First-principles data

## Ce6SbS12 (R-3)
r²SCAN+rVV10 results
states at Fermi level with spin-orbit coupling: 1.09 per eV per atom

## Hf₆NiGa₂ (P-62m)
r2SCAN meta-GGA results
states at Fermi level with spin-orbit coupling: 0.83 per eV per atom

## ZrPtZn (Pnma)
r2SCAN meta-GGA results
states at Fermi level with spin-orbit coupling: 0.52 per eV per atom
cohesive energy with spin-orbit coupling: 4.94 eV/atom

## CoIr (C2/m)
r2SCAN meta-GGA results
states at Fermi level with spin-orbit coupling: 0.92 per eV per atom
cohesive energy with spin-orbit coupling: 5.50 eV/atom

## Ca₄Au₃Zn (Pmm2)
r2SCAN meta-GGA results
states at Fermi level with spin-orbit coupling: 0.56 per eV per atom

## Rb₂Ag₂VTe₄ (C222)
r²SCAN+rVV10 results
states at Fermi level with spin-orbit coupling: 0.26 per eV per atom

## HfIrPdGa (I-4m2)
r2SCAN meta-GGA results
states at Fermi level with spin-orbit coupling: 0.16 per eV per atom

## Y₂Rh₅B₂Sb (P4/mbm)
r2SCAN meta-GGA results
states at Fermi level with spin-orbit coupling: 0.28 per eV per atom

## CaBi₄ (C2/c)
r²SCAN+rVV10 results
states at Fermi level with spin-orbit coupling: 0.46 per eV per atom

## CoPt₁₂Ga₃ (P4/mmm)
r2SCAN meta-GGA results
states at Fermi level with spin-orbit coupling: 0.70 per eV per atom

## RhPt₇Bi₂Sb₂ (I4/mmm)
r2SCAN meta-GGA results
states at Fermi level with spin-orbit coupling: 0.65 per eV per atom

## PrOs₂Si₂ (I4/mmm)
r2SCAN meta-GGA results
states at Fermi level with spin-orbit coupling: 0.47 per eV per atom

## YHfPd₂ (R-3m)
r2SCAN meta-GGA results
states at Fermi level with spin-orbit coupling: 0.72 per eV per atom

## Hf₂CrGe₂ (P4/mbm)
r2SCAN meta-GGA results
states at Fermi level with spin-orbit coupling: 0.62 per eV per atom

## Pt₂SbS₄ (I4₁/a)
r2SCAN meta-GGA results
states at Fermi level with spin-orbit coupling: 0.30 per eV per atom

## HfPdAl₂ (Cmcm)
r2SCAN meta-GGA results
states at Fermi level with spin-orbit coupling: 0.33 per eV per atom

## Tl3U3PuTe8 (R-3m)
r²SCAN+rVV10 results
states at Fermi level with spin-orbit coupling: 0.26 per eV per atom

## Fr₃Fe₂Cl₈ (C2/m)
r²SCAN+U+rVV10 results
states at Fermi level with spin-orbit coupling: 0.77 per eV per atom

## Sc₅NiPt₄ (P4/mmm)
r2SCAN meta-GGA results
states at Fermi level with spin-orbit coupling: 0.56 per eV per atom
cohesive energy with spin-orbit coupling: 5.64 eV/atom

## La2NiIr (Amm2)
r2SCAN meta-GGA results
states at Fermi level with spin-orbit coupling: 0.61 per eV per atom
cohesive energy with spin-orbit coupling: 5.20 eV/atom

## TiTaMo₆ (Amm2)
r2SCAN meta-GGA results
states at Fermi level with spin-orbit coupling: 0.55 per eV per atom

## YHfRu2 (P4/mmm)
r2SCAN meta-GGA results
states at Fermi level with spin-orbit coupling: 0.38 per eV per atom
cohesive energy with spin-orbit coupling: 6.12 eV/atom

## ThRhSiH (P4/nmm)
r2SCAN meta-GGA results
states at Fermi level with spin-orbit coupling: 0.36 per eV per atom

## Mg₃IrPd₂Ga₃ (P-62m)
r2SCAN meta-GGA results
states at Fermi level with spin-orbit coupling: 0.32 per eV per atom

## Ca₄RuIr₂ (C2/m)
r2SCAN meta-GGA results
states at Fermi level with spin-orbit coupling: 0.27 per eV per atom
cohesive energy with spin-orbit coupling: 4.19 eV/atom

## Li₃Cu₂PtO₆ (C2/m)
r2SCAN meta-GGA results
states at Fermi level with spin-orbit coupling: 0.35 per eV per atom
cohesive energy with spin-orbit coupling: 4.16 eV/atom

## Np₂PH₂Se (P-3m1)
r2SCAN meta-GGA results
states at Fermi level with spin-orbit coupling: 0.45 per eV per atom

## Y₄Ga₃Sn (Imm2)
r2SCAN meta-GGA results
states at Fermi level with spin-orbit coupling: 0.59 per eV per atom

## Y2AuO4 (I4/mmm)
r2SCAN meta-GGA results
states at Fermi level with spin-orbit coupling: 0.06 per eV per atom

## V₂RhPtH (P4/mmm)
r2SCAN meta-GGA results
states at Fermi level with spin-orbit coupling: 0.49 per eV per atom
cohesive energy with spin-orbit coupling: 4.87 eV/atom

## Sc₆Au₅Ga (Cmmm)
r2SCAN meta-GGA results
states at Fermi level with spin-orbit coupling: 0.55 per eV per atom

## CaOs₂P₂ (I4/mmm)
r2SCAN meta-GGA results
states at Fermi level with spin-orbit coupling: 0.28 per eV per atom
cohesive energy with spin-orbit coupling: 5.60 eV/atom